DFT results

r2SCAN+rVV10 run on otherwise H-covered Si(001)-2×1, band of the Ge-Cl stretch of Cl bonded to Ge (one mode per cell) at the reacting site after the step SiH3Cl(g) → SiH3* + Cl* (at the two atoms of one dimer (bare Ge and bare Ge)), 2.4 nm² cell (remark: the product may have lower forms) finished: harmonic frequency = 375 1/cm, harmonic wavenumber ν̃ of the deuterated analogue (D instead of H) = 370 1/cm
rev-vdW-DF2 run on α-cristobalite SiO2(101) with 4.9 single silanols per nm², band of the O-H stretch of weakly hydrogen-bonded OH bonded to Si (3 modes per cell) at the reacting site after the step O-H* + SiMe3Cl → O-SiMe2Cl* + CH4, 1.6 nm² cell (remark: such values missed their lab check in r2SCAN+rVV10; the product may have lower forms) finished: mean harmonic wavenumber weighted by IR intensity = 3586 1/cm